## Ho-substituted m-phase ZrO₂ (P21/c) with a Ho cation fraction of 18.8% and a compensating O-vacancy fraction of 4.69%, zero stress, one Zr₂₆Ho₆O₆₁ special quasirandom structure (SQS)
HSE06 on r2SCAN+rVV10 geometries results
remark: not checked against measurements; the polar phase is strongly distorted; a more distorted form of the stress-free polar phase is lower; 4f levels left out
highest filled level relative to the polar Pca21 phase's (aligned at the anions): -0.08 eV
lowest empty level relative to the polar Pca21 phase's (aligned at the anions): 0.04 eV

## nickel monoaluminide [#221], stretched along [100] with all other stress components relaxed to a constant 2 GPa hydrostatic tension, stress and strain in excess of their hydrostatic values
r2SCAN results
remark: past the first instability in r2SCAN
volume change (at 40% tensile strain): 12.1 %
volume change (at 42.5% tensile strain): 13.7 %
volume change (at 45% tensile strain): 15.4 %
volume change (at 47.5% tensile strain): 17.0 %
volume change (at 50% tensile strain): 18.8 %
volume change (at 52.5% tensile strain): 20.6 %

## antiferrodistortive STO, nearest-neighbor F_{O}–Al_{Ti} pair, charge +1, spin 1/2, on the O site with 4 Sr and 2 Ti at a mean 2.49 Å, about C1 symmetry, nucleus: Sr with 11 O at 2.68 to 2.82 Å and 1 F at 2.94 Å, 2.72 Å from the atom with the most spin
r2SCAN on HSE06 geometries results
remark: some of the distortion may be the host's own; the sign means little, as η is near 1
quadrupole coupling eQVzz/h of ⁸⁷Sr: 14.5 MHz

## gaseous Zr(NHtBu)(OMe)3, name: (tert-butylamido)trimethoxozirconium
G0W0@ωB97X-D3(BJ)//ωB97X-D3(BJ) results
remark: not checked against measurements
binding energy of occupied level 7 (counted from the highest, with levels of like energy grouped): 13.0 eV
binding energy of occupied level 8 (counted from the highest, with levels of like energy grouped): 13.0 eV
binding energy of occupied level 9 (counted from the highest, with levels of like energy grouped): 13.9 eV
binding energy of occupied level 10 (counted from the highest, with levels of like energy grouped): 15.0 eV
binding energy of occupied level 11 (counted from the highest, with levels of like energy grouped): 15.1 eV
binding energy of occupied level 12 (counted from the highest, with levels of like energy grouped): 15.1 eV

## beta-Ga2O3 [C2/m], Fe on Ga's site next to Sn on Ga's site, in its lowest form at each charge
HSE06 results
remark: the supercell may bias an open shell's anisotropy; not checked against measurements
lowest principal value of the elastic dipole (positive if it expands the crystal) (charge 0): 10.6 eV
middle principal value of the elastic dipole (positive if it expands the crystal) (charge 0): 11.6 eV
highest principal value of the elastic dipole (positive if it expands the crystal) (charge 0): 14.7 eV

## hydroxylated wurtzite-structure ZnO(101̄0) slab with 3.0 on-top OH, 3.0 bridging OH and 3.0 H₂O per nm², reaction O-H* + AlMe2(OiPr) → O-AlMe(OiPr)* + CH4 (first ligand exchange), surface cell area 1.34 nm²
transition-state theory on rev-vdW-DF2//r2SCAN+rVV10 results
remark: r2SCAN+rVV10 missed its lab check on barriers
log10 of the rate constant of crossing the barrier in s⁻¹ (from the adsorbed state, 100 °C): 3.8
log10 of the rate constant of crossing the barrier in s⁻¹ (from the adsorbed state, 200 °C): 5.6
log10 of the rate constant of crossing the barrier in s⁻¹ (from the adsorbed state, 300 °C): 6.9
log10 of the rate constant of crossing the barrier in s⁻¹ (from the adsorbed state, 400 °C): 7.7

## In₂O₃ in the amorphous phase, In atom (bonded to 4 O; to 5 O without the defect; 3.34 Å from the defect) at two interstitial H from a split H2 (charge 0; as one H on metal and a hydroxyl; the metals nearest to either H are In at 1.7 Å, In at 2.7 Å, In at 2.8 Å, In at 2.9 Å and In at 3.2 Å)
LAK on r2SCAN geometries results
remark: such values missed their lab check, which had only other elements; a learned potential made the glass; includes a lasting rearrangement of the glass
quadrupole coupling C_Q of ¹¹⁵In: 289 MHz

## α-cristobalite SiO2(101) with 4.9 single silanols per nm², reaction O-H* + POCl3 → O-POCl2* + HCl (first ligand exchange), 1.63 nm² cell
HSE06-D3(BJ)//r2SCAN+rVV10 results
remark: r2SCAN+rVV10 missed its lab check on barriers
activation barrier (from the adsorbed state): 1.61 eV
transition-state energy (relative to the separated reactants): 0.86 eV
reverse barrier (from the adsorbed products): 2.21 eV

## O diffusion in bulk Cu
RPBE+D4 results
remark: the same calculation in r2SCAN missed its lab check
migration barrier of the interstitial O: 0.58 eV

## bare β-Si3N4(10-10), Si atom (in Cl2Si; bonded to 2 Cl, and to 2 N of the surface) of reacted SiCl4 (split into Cl2Si (on N) and 2 × Cl (on Si)), coverage 0.76 per nm²
r2SCAN on r2SCAN+rVV10 geometries results
remark: other products may be lower
Bader charge of Si (ground state): 2.98 e
Bader charge of Si (with the core hole, counting its charge): 2.69 e
adsorbate's gain of Bader electrons with the core hole (which overstates the charge transfer): 0.58

## Ni_i in amorphous GeSe, 0 charge state, average over supercells
r2SCAN+rVV10 on r2SCAN geometries results
remark: not checked against measurements; a learned potential made the glass
barrier to migrate 10 Å from its lowest site: 1.33 eV

## wet-etch step in which liquid water breaks the Si-H bond of the silicon model cluster Si(SiH₃)₃-H, extra explicit H2O: 4, medium: pure water, mechanism: associative
B3LYP-D4/C-PCM results
remark: this method missed its lab check
Gibbs energy rise at 25 °C (between the two points that set ωB97M-V's barrier): 145.4 kJ/mol

## hydroxylated monoclinic HfO₂(001), with 7.6 bridging OH per nm², reaction O-H* + O-Ta(NMe2)4* → (O)2Ta(NMe2)3* + HNMe2 (later ligand exchange; following O-H* + Ta(NMe2)5 → O-Ta(NMe2)4* + HNMe2; the grafted Ta is bonded to two O and one OH of the surface), 1.06 nm² surface cell
HSE06-D3(BJ)//r2SCAN+rVV10 results
remark: not checked against measurements
reaction energy (to the separated products, at the best site found): -0.76 eV
reaction energy (to the adsorbed products, before desorption): -1.02 eV

## reaction H2* → 2 H* on Al-terminated γ-TiAl(110) precovered with 4.4 N(CH3)2 per nm², 1.37 nm² surface supercell
rev-vdW-DF2 results
remark: the saddle is mainly another motion than the bond's breaking
H-H distance in the transition state (breaking bond): 0.77 Å
magnitude of the transition state's imaginary frequency (rigid slab): 380 cm-1
net Bader charge on the adsorbate in the transition state: -0.11 e
zero-point correction to the forward barrier: 0.03 eV

## rhombohedral perovskite LAO, nearest-neighbor Hᵢ–N_{O} pair, most favourable atomic arrangement for each defect charge
HSE06 results
remark: rough, as the host's stress is far from linear; the pair may not be bound; not checked against measurements
change in formation energy at a hydrostatic volume change of -1.5% (charge -2, Fermi level at the valence band top): 184 meV
change in formation energy at a hydrostatic volume change of +1.5% (charge -2, Fermi level at the valence band top): -179 meV
change in formation energy at +2% biaxial strain in the (001) plane (charge -2, Fermi level at the valence band top): -403 meV

## Ta(CH₃)₂(OH)Cl₂ + H₂O → Ta(CH₃)(OH)₂Cl₂ + CH₄ (gas-phase protonolysis)
ωB97X-D3(BJ) results
Ta-C distance (reacting bond in the first reactant): 2.15 Å
Ta-C Mayer bond order (reacting bond in the first reactant): 1.09
Hirshfeld charge on the Ta in the first reactant: 0.70 e
H-O distance (reacting bond in the second reactant): 0.96 Å
H-O Mayer bond order (reacting bond in the second reactant): 1.00

## CH₂CHCHCH₂-precovered Mo(110) (1.8 CH₂CHCHCH₂ per nm²) with adsorbed HCOO, 1.12 nm² surface supercell
RPBE//rev-vdW-DF2 results
remark: the same calculation in rev-vdW-DF2 missed its lab check on clean surfaces; the layer has a lower arrangement that the search missed
formation energy (against H2O(g), CH4(g) and H2(g)): 0.94 eV
change in adsorption energy from the clean surface (positive if weaker): -0.04 eV

## gaseous Ba(thd)2(thf)4, from the crystal with space group C2/c, 2 formula units per primitive cell
rev-vdW-DF2 results
dipole moment: 0.38 D
mean Ba-O bond length: 2.764 Å

## HfZrO4 [Pc], F on O's site next to N on O's site, polar orthorhombic phase, Hf and Zr in alternate (001) planes, charge -1, spin 1/2, on the O site with 1 Hf and 2 Zr at a mean 2.11 Å and the O site with 2 Hf and 2 Zr at a mean 2.19 Å, about C1 symmetry, nucleus: Zr with 7 O at 2.08 to 2.21 Å, 3.31 Å from the atom with the most spin
DD-PBE0 on HSE06 geometries results
remark: hardly checked against measurements for such a metal; much of the isotropic part may be the PAW potential's error; the isotropic part is numerically unsure by about 3 MHz; the orbital term is left out, and may be large; the isotropic part lacks core polarization
isotropic ⁹¹Zr hyperfine coupling a: 22.9 MHz

## gallium antimonide, Sn_{Sb} center, q = -1, no scattering by free electrons or holes
r2SCAN + T-matrix and Boltzmann transport results
remark: this method missed its lab check on dopants that give free carriers; the defect's scattering is probably a little low
lattice thermal conductivity at 300 K (1e17 defects/cm³): 36.2 W/(m K)
lattice thermal conductivity at 300 K (1e18 defects/cm³): 36.2 W/(m K)
lattice thermal conductivity at 300 K (1e19 defects/cm³): 35.8 W/(m K)
lattice thermal conductivity at 300 K (1e20 defects/cm³): 32.6 W/(m K)
lattice thermal conductivity at 300 K (1e21 defects/cm³): 22.1 W/(m K)

## reaction Ru(dmbd)(CO)3(g) + 5 O3(g) → Ru(s) + 9 CO2(g) + 5 H2(g), dmbd: 2,3-dimethylbutadiene
CCSD(T) with measured sublimation enthalpies results
reaction enthalpy at 298 K: -39.30 eV

## the aqueous cleavage of the Ge-H bond of GeH2(SiH3)-H (a cluster model of SiGe) by water (helped by NH3), 3 further explicit waters, etchant at 1 mol/L, direct path with no adduct
r2SCAN-D4/SMD//B3LYP-D4 results
remark: this method missed its lab check
Gibbs energy of the reactant complex relative to the separated reactants (25 °C): 30.6 kJ/mol
Gibbs energy of the transition state relative to the separated reactants (Ge-O forms, Ge-H breaks and 2 H transfers, 25 °C): 128.4 kJ/mol
Gibbs energy of the product complex relative to the separated reactants (25 °C): 23.5 kJ/mol

## Si–O bond cleavage in SiF₃-OSi(OH)₃ (a cluster model of SiO₂) by H₃PO₄ in aqueous solution, 4 additional explicit water molecules, 1 M etchant, associative mechanism
LC-ωPBE-D3(BJ)/SMD//B3LYP-D4 results
remark: this method missed its lab check
Gibbs energy of the reactant complex relative to the separated reactants (25 °C): 11.7 kJ/mol
Gibbs energy of the first transition state relative to the separated reactants (Si-O forms, 25 °C): 22.0 kJ/mol
Gibbs energy of the first intermediate relative to the separated reactants (adduct, 25 °C): 0.1 kJ/mol
Gibbs energy of the second transition state relative to the separated reactants (Si-O forms, 25 °C): 28.3 kJ/mol
Gibbs energy of the second intermediate relative to the separated reactants (adduct, 25 °C): 12.1 kJ/mol
Gibbs energy of the third transition state relative to the separated reactants (H transfer, 25 °C): 22.8 kJ/mol

## the gas-phase dissociative ionization e⁻ + WCl5(NiPr2) → WCl5⁺ + NiPr2 + 2 e⁻
B2GP-PLYP-D3(BJ)//ωB97X-D3(BJ) results
remark: not checked against measurements
thermochemical threshold energy at 0 K: 10.77 eV